scalar-relativistic LDA gives an isolated system of one neutral silicon atom and one neutral bismuth atom (lowest potential curve found, separated-atom asymptote set to zero) (remark: not checked against measurements) an energy relative to the separated atoms at R = 0.25 Å of 10780.2 eV, an energy relative to the separated atoms at R = 0.3 Å of 6935.1 eV, an energy relative to the separated atoms at R = 0.35 Å of 4692.2 eV, an energy relative to the separated atoms at R = 0.4 Å of 3281.7 eV, an energy relative to the separated atoms at R = 0.45 Å of 2346.0 eV and an energy relative to the separated atoms at R = 0.5 Å of 1713.0 eV.
scalar-relativistic PBE0 gives an isolated system of one neutral titanium atom and one neutral antimony atom (lowest potential curve found, separated-atom asymptote set to zero) (remark: not checked against measurements) an energy relative to the separated atoms at R = 1.2 Å of 74.77 eV, an energy relative to the separated atoms at R = 1.3 Å of 49.40 eV, an energy relative to the separated atoms at R = 1.4 Å of 32.84 eV, an energy relative to the separated atoms at R = 1.5 Å of 21.81 eV, an energy relative to the separated atoms at R = 1.6 Å of 13.96 eV and an energy relative to the separated atoms at R = 1.8 Å of 5.052 eV.
scalar-relativistic r2SCAN gives an isolated pair of neutral Mn and As atoms (lowest electronic state found, relative to the separate atoms) (remark: not checked against measurements) an energy relative to the separated atoms at R = 1.2 Å of 40.76 eV, an energy relative to the separated atoms at R = 1.3 Å of 25.74 eV, an energy relative to the separated atoms at R = 1.4 Å of 15.79 eV, an energy relative to the separated atoms at R = 1.5 Å of 9.226 eV, an energy relative to the separated atoms at R = 1.6 Å of 4.938 eV and an energy relative to the separated atoms at R = 1.8 Å of 0.394 eV.
scalar-relativistic CCSD(T) predicts that an isolated pair of neutral He and Cl atoms (lowest electronic state found, relative to the separate atoms) (remark: not checked against measurements) has an energy relative to the separated atoms at R = 0.05 Å of 7008.8 eV, an energy relative to the separated atoms at R = 0.07 Å of 4488.0 eV, an energy relative to the separated atoms at R = 0.1 Å of 2682.5 eV, an energy relative to the separated atoms at R = 0.125 Å of 1892.4 eV, an energy relative to the separated atoms at R = 0.15 Å of 1402.4 eV and an energy relative to the separated atoms at R = 0.2 Å of 857.9 eV.
scalar-relativistic LDA gives an isolated system of one neutral strontium atom and one neutral cadmium atom (lowest potential curve found, separated-atom asymptote set to zero) (remark: not checked against measurements) an energy relative to the separated atoms at R = 0.3 Å of 10779.3 eV, an energy relative to the separated atoms at R = 0.35 Å of 7359.9 eV, an energy relative to the separated atoms at R = 0.4 Å of 5173.9 eV, an energy relative to the separated atoms at R = 0.45 Å of 3645.0 eV, an energy relative to the separated atoms at R = 0.5 Å of 2648.9 eV and an energy relative to the separated atoms at R = 0.6 Å of 1514.0 eV.
scalar-relativistic LDA gives an isolated system of one neutral boron atom and one neutral mercury atom (lowest potential curve found, separated-atom asymptote set to zero) (remark: not checked against measurements) an energy relative to the separated atoms at R = 1.1 Å of 30.59 eV, an energy relative to the separated atoms at R = 1.2 Å of 19.10 eV, an energy relative to the separated atoms at R = 1.3 Å of 11.73 eV, an energy relative to the separated atoms at R = 1.4 Å of 6.949 eV, an energy relative to the separated atoms at R = 1.5 Å of 3.850 eV and an energy relative to the separated atoms at R = 1.6 Å of 1.858 eV.
scalar-relativistic ωB97M-V predicts that an isolated system of one neutral oxygen atom and one neutral fluorine atom (lowest potential curve found, separated-atom asymptote set to zero) (remark: not checked against measurements) has an energy relative to the separated atoms at R = 0.3 Å of 771.1 eV, an energy relative to the separated atoms at R = 0.35 Å of 535.2 eV, an energy relative to the separated atoms at R = 0.4 Å of 374.7 eV, an energy relative to the separated atoms at R = 0.45 Å of 264.5 eV, an energy relative to the separated atoms at R = 0.5 Å of 187.4 eV and an energy relative to the separated atoms at R = 0.6 Å of 94.91 eV.
scalar-relativistic LDA predicts that an isolated system of one neutral vanadium atom and one neutral cobalt atom (lowest potential curve found, separated-atom asymptote set to zero) (remark: not checked against measurements) has an energy relative to the separated atoms at R = 0.2 Å of 11373.7 eV, an energy relative to the separated atoms at R = 0.25 Å of 6904.5 eV, an energy relative to the separated atoms at R = 0.3 Å of 4417.2 eV, an energy relative to the separated atoms at R = 0.35 Å of 2979.0 eV, an energy relative to the separated atoms at R = 0.4 Å of 2104.5 eV and an energy relative to the separated atoms at R = 0.45 Å of 1525.5 eV.
scalar-relativistic Hartree-Fock predicts that an isolated pair of neutral As and Mo atoms (lowest electronic state found, relative to the separate atoms) (remark: not checked against measurements) has an energy relative to the separated atoms at R = 1.3 Å of 48.68 eV, an energy relative to the separated atoms at R = 1.4 Å of 32.25 eV, an energy relative to the separated atoms at R = 1.5 Å of 21.09 eV, an energy relative to the separated atoms at R = 1.6 Å of 13.75 eV, an energy relative to the separated atoms at R = 1.8 Å of 5.696 eV and an energy relative to the separated atoms at R = 2 Å of 2.065 eV.
scalar-relativistic PBE0 gives an isolated pair of neutral He and Mn atoms (lowest electronic state found, relative to the separate atoms) (remark: not checked against measurements) an energy relative to the separated atoms at R = 3.25 Å of 0.034 eV.
scalar-relativistic r2SCAN predicts that an isolated system of one neutral silicon atom and one neutral silver atom (lowest potential curve found, separated-atom asymptote set to zero) (remark: not checked against measurements) has an energy relative to the separated atoms at R = 1.8 Å of 0.614 eV, an energy relative to the separated atoms at R = 2 Å of -1.257 eV and an energy relative to the separated atoms at R = 2.2 Å of -1.909 eV.
scalar-relativistic PBE0 predicts that an isolated system of one neutral chlorine atom and one neutral selenium atom (lowest potential curve found, separated-atom asymptote set to zero) (remark: not checked against measurements) has an energy relative to the separated atoms at R = 0.5 Å of 1138.0 eV, an energy relative to the separated atoms at R = 0.6 Å of 626.1 eV, an energy relative to the separated atoms at R = 0.7 Å of 373.4 eV, an energy relative to the separated atoms at R = 0.8 Å of 238.6 eV, an energy relative to the separated atoms at R = 0.9 Å of 157.3 eV and an energy relative to the separated atoms at R = 1 Å of 104.0 eV.
scalar-relativistic MP2 predicts that an isolated system of one neutral silver atom and one neutral tin atom (lowest potential curve found, separated-atom asymptote set to zero) (remark: not checked against measurements) has an energy relative to the separated atoms at R = 1.5 Å of 28.61 eV, an energy relative to the separated atoms at R = 1.6 Å of 17.81 eV, an energy relative to the separated atoms at R = 1.8 Å of 6.030 eV, an energy relative to the separated atoms at R = 2 Å of 1.098 eV, an energy relative to the separated atoms at R = 2.2 Å of -0.878 eV and an energy relative to the separated atoms at R = 2.4 Å of -1.563 eV.
scalar-relativistic r2SCAN gives an isolated system of one neutral indium atom and one neutral cesium atom (lowest potential curve found, separated-atom asymptote set to zero) (remark: not checked against measurements) an energy relative to the separated atoms at R = 0.35 Å of 9704.4 eV, an energy relative to the separated atoms at R = 0.4 Å of 6792.5 eV, an energy relative to the separated atoms at R = 0.45 Å of 4904.4 eV, an energy relative to the separated atoms at R = 0.5 Å of 3623.0 eV, an energy relative to the separated atoms at R = 0.6 Å of 2034.6 eV and an energy relative to the separated atoms at R = 0.7 Å of 1200.8 eV.
scalar-relativistic CCSD(T) predicts that an isolated system of one neutral manganese atom and one neutral indium atom (lowest potential curve found, separated-atom asymptote set to zero) (remark: not checked against measurements; less sure, as one determinant describes the pair poorly) has an energy relative to the separated atoms at R = 1.4 Å of 31.16 eV.
scalar-relativistic ωB97M-V predicts that an isolated system of one neutral iodine atom and one neutral tantalum atom (lowest potential curve found, separated-atom asymptote set to zero) (remark: not checked against measurements; lacks spin-orbit coupling, which matters here) has an energy relative to the separated atoms at R = 1.8 Å of 9.955 eV, an energy relative to the separated atoms at R = 2 Å of 2.325 eV, an energy relative to the separated atoms at R = 2.2 Å of -1.080 eV and an energy relative to the separated atoms at R = 2.4 Å of -2.483 eV.